triclinic Gd7Cu16TaO32 [P1] by r2SCAN+U → shear modulus 61 GPa, elastic modulus (E) 160 GPa
Cu10Al11SiO23F [Pm] by r2SCAN+U+rVV10 → shear modulus 67 GPa, elastic modulus (E) 173 GPa